Calculated properties

We ran DFT (PBEsol) on the band of the O-H stretch of hydrogen-bonded OH bonded to Si (one mode per cell) at the reacting site before the step O-H* + O-Ru(C5H5)* → (O)2Ru* + CpH (earlier: RuCp2 binds at O-H and loses Cp as CpH) on amorphous SiO2 with 4.1 OH per nm² (1.5 nm² cell) (remark: such values missed their lab check in r2SCAN+rVV10; one small patch, and a learned potential made the glass) and found that its harmonic wavenumber is 3317 cm-1.
When the band of the antisymmetric Si-Cl stretch of Cl bonded to Si (2 modes per cell) at the reacting site after the step O-H* + O-Si(SiCl3)Cl2* → (O)2Si(SiCl3)Cl* + HCl (earlier: Si2Cl6 binds at O-H and loses Cl as HCl; SiCl3 = trichlorosilyl) on amorphous InGaZnO4 with 6.9 OH per nm² (1.2 nm² cell) is calculated with rev-vdW-DF2 (remark: such values missed their lab check in r2SCAN+rVV10; one small patch, and a learned potential made the glass; the product may have lower forms), the harmonic wavenumber (intensity-weighted mean) is 554 cm-1.
When a Sr<sub>Zr</sub>-C<sub>O</sub> pair in monoclinic zirconium oxide (P2<sub>1</sub>/c) (charge +2, at a 3-fold site of O, C1 symmetry, local vibrational mode: the highest of 3) is calculated with PBEsol at r2SCAN's lattice (remark: its lab check passed, but had no case like this; the structure may be metastable in r2SCAN), the harmonic wavenumber is 1279 cm-1.
When the band of the Si-O stretch of O bonded to three Hf and Si (mixed with the bend of OH bonded to two Hf; 2 modes per cell) at the reacting site after the step O-H* + Si2Cl6 → O-Si(SiCl3)Cl2* + HCl (SiCl3 = trichlorosilyl) on OH-covered monoclinic HfO<sub>2</sub>(-111) (2.3 terminal OH nm⁻², 2.3 bridging OH nm⁻²) (cell area 1.3 nm²) is calculated with rev-vdW-DF2 (remark: such values missed their lab check in r2SCAN+rVV10; the product may have lower forms), the harmonic wavenumber (intensity-weighted mean) is 658 cm-1.
We ran r2SCAN meta-GGA on a Be<sub>Ga</sub>-Al<sub>Ga</sub> pair in hexagonal gallium(III) nitride (charge 0, Cs symmetry, local vibrational mode: the 8th highest of 8, in a phonon gap) (remark: its lab check passed, but had no case like this) and found that its harmonic wavenumber is 369 cm-1.
We ran DFT (PBEsol) on the band of the antisymmetric Si-Cl stretch of Cl bonded to Si (one mode per cell) at the reacting site after the step N-H* + SiHCl3 → N-SiHCl2* + HCl on β-Si3N4(0001) with 6.0 NH2 and 6.0 NH per nm² (1.5 nm² cell) (remark: such values missed their lab check in r2SCAN+rVV10; the product may have lower forms; less sure, as it couples to atoms that were held) and found that its harmonic wavenumber is 537 cm-1.
When the band of the symmetric C-H stretch of CH2 bonded to C and three Mo (one mode per cell) at the reacting site before the step Et* → CH2=CH2* + H* (earlier: Et is adsorbed alone) on Mo(110) with no preadsorbed species (cell area 1.1 nm²) is calculated with DFT (PBEsol) (remark: such values missed their lab check in r2SCAN+rVV10), the harmonic wavenumber is 2515 cm-1.
We ran r2SCAN+rVV10 on the band of the Si-Cl stretch of Cl bonded to Si (2 modes per cell) at the reacting site after the step SiH2Cl2(g) → SiH2Cl* + Cl* (at two neighbouring top atoms (bare Si and bare Si)) on otherwise H-covered Si(111) (1.2 nm² cell) (remark: the product may have lower forms) and found that its harmonic wavenumber (intensity-weighted mean) is 538 cm-1 and its harmonic wavenumber with D in place of H is 525 cm-1.